{"formula": "Pb(C3H2O2N3)Br·H2O", "sg": "Pna21", "xc": "r2SCAN", "computed Kane energy of the transition across the least direct gap [eV]": 0.05}
{"formula": "Cu3Co3Te2O12", "sg": "I213", "xc": "r2SCAN+U", "computed Kane energy of the transition across the least direct gap [eV]": 0.00, "computed height of the onset of absorption above the band gap [eV]": 0.12, "birefringence at 589 nm": 0.100, "refractive index at 589 nm": 2.34}
{"formula": "Ba2CuScO4", "sg": "P4/mmm", "case": "gap: HSE06, wavelength: 589, thickness: 500", "xc": "r2SCAN", "computed Kane energy of the transition across the least direct gap [eV]": 0.11}
{"formula": "Ni2InSbO6", "sg": "R3", "case": "gap: HSE06, wavelength: 589, thickness: 500", "xc": "r2SCAN+U", "computed Kane energy of the transition across the least direct gap [eV]": 0.28}
{"formula": "BaTiOF4", "sg": "Pbcm", "xc": "r2SCAN", "computed Kane energy of the transition across the least direct gap [eV]": 1.01}
{"formula": "Cu2Al2Te3Se", "sg": "C2", "xc": "r2SCAN+rVV10", "computed Kane energy of the transition across the least direct gap [eV]": 1.58}
{"formula": "strontium gallium tantalate", "sg": "I4/m", "case": "gap: HSE06, wavelength: 589, thickness: 500", "xc": "r2SCAN", "computed Kane energy of the transition across the least direct gap [eV]": 0.00}
{"formula": "BaMnPF", "sg": "P4/nmm", "case": "gap: HSE06, wavelength: 248, thickness: 500", "xc": "r2SCAN", "computed Kane energy of the transition across the least direct gap [eV]": 2.13}
{"formula": "NiTe2O5", "sg": "Pnma", "xc": "r2SCAN+U", "computed Kane energy of the transition across the least direct gap [eV]": 0.50, "computed height of the onset of absorption above the band gap [eV]": 0.06, "birefringence at 589 nm": 0.176, "refractive index at 589 nm": 2.33}
{"formula": "LaCrO4Cl", "sg": "C2/m", "xc": "r2SCAN+U", "computed Kane energy of the transition across the least direct gap [eV]": 0.00, "computed height of the onset of absorption above the band gap [eV]": 0.50, "birefringence at 589 nm": 0.227, "refractive index at 589 nm": 2.33}
{"formula": "PtVO4", "sg": "I41md", "case": "gap: HSE06, wavelength: 589, thickness: 500", "xc": "r2SCAN+U", "computed Kane energy of the transition across the least direct gap [eV]": 0.05}
{"formula": "Cu2B2SeS3", "sg": "C2", "case": "gap: HSE06, wavelength: 589, thickness: 500", "xc": "r2SCAN+rVV10", "computed Kane energy of the transition across the least direct gap [eV]": 0.01}
{"formula": "CuGeAsS", "sg": "Pca21", "xc": "r2SCAN+rVV10", "computed Kane energy of the transition across the least direct gap [eV]": 1.73}
{"formula": "Mg2CdTe3", "sg": "Cc", "xc": "r2SCAN+rVV10", "computed Kane energy of the transition across the least direct gap [eV]": 12.02, "computed height of the onset of absorption above the band gap [eV]": 0.04}
{"formula": "MgGeAs2", "sg": "I-42d", "xc": "r2SCAN+rVV10", "computed Kane energy of the transition across the least direct gap [eV]": 4.42}
{"formula": "Sr2B2O5", "sg": "P21/c", "case": "gap: HSE06, wavelength: 589, thickness: 500", "xc": "r2SCAN", "computed Kane energy of the transition across the least direct gap [eV]": 0.00}
{"formula": "Cd3Te2Se", "sg": "Cc", "xc": "r2SCAN", "computed Kane energy of the transition across the least direct gap [eV]": 7.24}
{"formula": "chalcopyrite magnesium silicon arsenide", "xc": "r2SCAN+rVV10", "computed Kane energy of the transition across the least direct gap [eV]": 0.00}
{"formula": "CuNpS2", "sg": "P21/c", "xc": "r2SCAN", "computed Kane energy of the transition across the least direct gap [eV]": 0.12}
{"formula": "Cu2Ga2Te3S", "sg": "Fmm2", "xc": "r2SCAN", "computed Kane energy of the transition across the least direct gap [eV]": 1.09}
{"formula": "stoiberite (Cu5V2O10)", "case": "gap: HSE06, wavelength: 589, thickness: 30", "xc": "r2SCAN+U", "computed Kane energy of the transition across the least direct gap [eV]": 0.02}
{"formula": "Mg2CdZnSe4", "sg": "I-42m", "xc": "r2SCAN+rVV10", "computed Kane energy of the transition across the least direct gap [eV]": 11.20}
{"formula": "CuCdAlTe3", "sg": "Cm", "xc": "r2SCAN", "computed Kane energy of the transition across the least direct gap [eV]": 1.62}
{"formula": "CuZn2AlS4", "sg": "I-42m", "xc": "r2SCAN+rVV10", "computed Kane energy of the transition across the least direct gap [eV]": 1.71}